First-principles data

Q: What does r2SCAN meta-GGA give for Na2Zn(CO3)2 (space group R-3)?
A: The energy above the convex hull is 2 meV atom⁻¹, the cohesive energy E<sub>c</sub> is 5.00 eV per atom and the density is 3.37 g/cc.

Task: estimate the r2SCAN meta-GGA result for NaLiRuO<sub>3</sub> (space group C2/m, No. 12).
Answer: main component V<sub>zz</sub> of the EFG tensor at Na -0.50 ×10²¹ V/m², η of the EFG at Na 0.21, magnitude of the Na quadrupole coupling constant 1.25 MHz, highest nuclear quadrupole resonance frequency of sodium 0.627 MHz, main component V<sub>zz</sub> of the EFG tensor at Ru 8.66 ×10²¹ V/m² and η of the EFG at Ru 0.00

Q: What does r2SCAN+rVV10 give for In<sub>2</sub>GaBr<sub>3</sub> (space group Immm, No. 71)?
A: The CBM effective mass is 0.30 m₀.

Task: estimate the r2SCAN meta-GGA result for Nb3Mn2Al3 (space group Immm).
Answer: DOS at E<sub>F</sub> 0.51 per eV per atom

Task: estimate the r2SCAN meta-GGA result for the barium hafnium iridium oxide Ba2HfIrO6 (space group Fm-3m).
Answer: partial DOS of Ba 5d states at E<sub>F</sub> per eV and Ba atom 0.053, partial DOS of Hf 5d states at E<sub>F</sub> per eV and Hf atom 0.036, partial DOS of Ir 5d states at E<sub>F</sub> per eV and Ir atom 2.07 and partial DOS of O 2p states at E<sub>F</sub> per eV and O atom 0.23

Q: What does r2SCAN+rVV10 shifted to the HSE06 gap give for Sc(NH<sub>3</sub>)Cl<sub>3</sub> (space group P-1, No. 2)?
A: The lowest photon energy with direct absorption coefficient α<sub>dir</sub> ≥ 1 μm⁻¹ is 5.43 eV, the calculated offset of the absorption onset above the band gap is 0.14 eV, the lowest photon energy with direct absorption coefficient α<sub>dir</sub> ≥ 10 μm⁻¹ is 5.58 eV, the direct absorption coefficient at 589 nm is 0.00 per μm and the theoretical maximum power conversion efficiency of a 0.5 μm thick solar cell from direct absorption is 0.0 %.

Task: estimate the r2SCAN meta-GGA result for ScRuIrSi<sub>2</sub> (space group I-4m2, No. 119).
Answer: ratio of absorption cross-section to particle volume for a small sphere suspended in water at wavelengths of 400 to 700 nm 16 μm²/μm³ and ratio of absorption cross-section to particle volume for a small sphere suspended in water at wavelengths of 700 to 1350 nm 7.1 μm²/μm³

Task: estimate the r2SCAN meta-GGA result for LaHfNi<sub>2</sub> (space group P4/mmm, No. 123).
Answer: L* (CIELAB colour) 76, redness (a*) 2, color parameter b* 2 and C* 3